Calculated properties

orthorhombic thiophosphoryl trifluoride (PSF3) in Pmn21 (at 1 GPa) was studied in HSE06+D3 (remark: doubtful: two programs disagree under rVV10), where its a equals 6.523 Å and its volumetric change equals -10.13 %.
Within hybrid DFT (HSE06), tetragonal beryllium mercury zinc telluride BeHgZn2Te4 in P-4m2 is found to have an E_form of -0.47 eV atom⁻¹.
tetragonal Ba2HfS2Se2 in I4/mmm was studied in DFT (PBEsol), where its E_form equals -1.94 eV atom⁻¹.
Within DFT (PBEsol), Cs2KInBr2Cl2 in P2/m is found to have a cell volume per atom of 38.0 Å3/atom.
orthorhombic InLa2 intermetallic in Cmcm was studied in optB86b-vdW, where its density of states N(E) averaged over approximately EF ± 0.2 eV equals 1.040 states/eV per atom.
Hg3BeSe2Te2 in R3m was studied in DFT (PBEsol), where its cell volume per atom equals 28.6 Å3/atom.
rhombohedral cesium zinc phosphide Cs4ZnP2 in R-3m (-1.6% biaxial strain in the (0001) plane) was studied in DFT (r2SCAN), where its static dielectric constant equals 8.6.
monoclinic HfSnGe2O8 in Cm was studied in hybrid DFT (HSE06), where its volumetric mass density equals 6.569 g/cm^3, its mean nearest-neighbor separation equals 1.907 Å, its a equals 10.57 Å, its b-axis length equals 3.844 Å, its c lattice constant equals 7.609 Å and its lattice angle β of the conventional cell equals 111.1 degrees.